First-principles data

rSCAN run on SnSi7 [R3m] (remark: doubtful: it includes the strain energy of another functional's geometry) finished: heat of formation = 0.09 eV atom⁻¹
DFT-PBE run on rutile tantalum dioxide [P4₂/mnm] finished: heat of formation = -2.64 eV atom⁻¹
DFT-r2SCAN run on CaBaSn2O6 [P4/mmm] finished: heat of formation = -2.43 eV atom⁻¹
r²SCAN+rVV10 run on Y2Ge2Te5 [P3m1], P3m1 order with 36% unlike pairs (remark: doubtful: it includes the strain energy of another functional's geometry) finished: heat of formation = -0.86 eV atom⁻¹
DFT-PBEsol run on ordered Sn₀.₂₅Si₀.₂₅Ge₀.₅ [P4̄m2] finished: heat of formation = 0.07 eV atom⁻¹
DFT-PBE run on V2RhB2 [Pnnm] finished: heat of formation = -0.66 eV atom⁻¹
DFT-r2SCAN run on TaN [P-62m] (remark: doubtful: it includes the strain energy of another functional's geometry) finished: heat of formation = -1.37 eV atom⁻¹; vs expt.: TaN (hexagonal): formation enthalpy = -251 kJ/mol, or -1.3 eV/atom (298 K)
DFT-r2SCAN run on LuCN [C2/m] finished: heat of formation = -0.74 eV atom⁻¹
SevenNet-l3i5 (machine-learned potential) run on Ba₂YNbO₆ (BYNO) [P4/mmm] finished: heat of formation = -2.93 eV atom⁻¹
r²SCAN+rVV10 run on Sc₂Te₃ (scandium(III) telluride) [R3̄m] (remark: doubtful: it includes the strain energy of another functional's geometry) finished: heat of formation = -1.38 eV atom⁻¹
DFT-r2SCAN run on HgGa₂S₄ (mercury thiogallate) [Ama2] finished: heat of formation = -0.62 eV atom⁻¹
MACE-MPA-0 (machine-learned potential) run on ordered Ba₀.₅Sr₀.₅Sb₂O₆ [P2/m] finished: heat of formation = -2.09 eV atom⁻¹